At the r²SCAN level, KMn(SeO4)2 in P-1 (remark: without LO-TO splitting) shows a maximum zone-center phonon frequency (no LO-TO splitting) of 964 1/cm.
According to r²SCAN, Pb3O4 in Pbam (at 300 K) has a v_median of heat carriers along the axis of largest κ of 1.7 km/s and a median relaxation time τ of the heat carriers in the direction of maximum thermal conductivity of 3.6 ps.
According to r²SCAN+U, AlNbVO6 in P42nm (remark: has imaginary modes; without LO-TO splitting) has a maximum zone-center phonon frequency (no LO-TO splitting) of 849 1/cm.
At the r²SCAN level, MnP-type MoAs in Pnma shows an upper limit of the phonon spectrum of 285 1/cm, a mean vibrational frequency of 192 1/cm, a Debye characteristic temperature from the first moment of the phonon spectrum of 369 K, a largest gap in the phonon spectrum of 0 1/cm, a zero-point energy correction of 35.8 meV per atom and a specific heat cv at 298 K of 0.270 kJ/(kg K).
At the r²SCAN level, LaAsP4 in P21/m shows an average volume per atom of 23 Å³ per atom.
At the r²SCAN level, cubic zirconium tungstate in P213 shows a static dielectric constant ε0 of 12.
At the r²SCAN and r²SCAN+rVV10 level, InGaSeS in P-3m1 shows an ε_inf of 6.52, an ε0 − ε∞ of 2.29, a refraction index of 2.55, a birefringence of 0.241, an optical reflectivity at photon energies below Eg of 0.191 and an electronic dipole polarizability of 15.8 Å³ per formula unit.
At the r²SCAN level, SrAgSeF in P4/nmm shows a mean on-site force constant Φii of Ag of 42 N/m, a mean on-site force constant Φii of Sr of 92 N/m, a mean on-site force constant Φii of Se of 80 N/m and a mean on-site force constant Φii of F of 71 N/m.